| compound | system | functional | remark | result |
|---|---|---|---|---|
| the reaction SiH4* → SiH3* + H* on Si-terminated TaSi2(10-12) precovered with 11.8 Si per nm² | 1.53 nm² cell | harmonic transition-state theory on optB88-vdW//rev-vdW-DF2 | the same calculation in rev-vdW-DF2 missed its lab check on clean surfaces' barriers | 200 °C forward rate constant, log10(k/s⁻¹) 5.8; 300 °C forward rate constant, log10(k/s⁻¹) 6.9; 400 °C forward rate constant, log10(k/s⁻¹) 7.6; log10(k_rev/s⁻¹) at 300 °C, per site at unit coverages -1.8; log10 of the reaction probability per incident gas molecule at 300 °C -4.2 |
| *HCOO → *HCO + *O over Ir(100) | - | optB88-vdW//rev-vdW-DF2 | the same calculation in rev-vdW-DF2 missed its lab check | activation energy from the adsorbed reactant 0.75 eV |
| the aqueous equilibrium [Sn(OH)6]²⁻ + C6H8O7 ⇌ [Sn(C6H5O7)(OH)3]²⁻ + 3 H2O | ligand, in any protonation state: citrate | r2SCAN-D4/SMD//B3LYP-D4 with 12 explicit outer waters | not checked against measurements, and ωB97M-V/SMD's mean absolute error on binding constants is 2.5 log units | log_10 K (25 °C) 14.2 |
| aqueous [Hg(C2H8N2)2]²⁺ | roughly tetrahedral, singlet, ligand bound by 4 amine N; ligand, in any protonation state: ethylenediamine | B3LYP-D4/C-PCM with no outer waters | - | shortest bond length from Hg to the ligand's amine N 2.307 angstrom; longest Hg–N(amine) distance of the ligand 2.335 angstrom |